{"compound": "BaTeSeS", "space_group": "Pmm2", "method": "HSE06", "remark": "doubtful: the cell and its end members may not have kept one structure", "mixing enthalpy with respect to P4mm BaTeSe2 and P4mm BaTeS2 [meV/atom]": 13.30}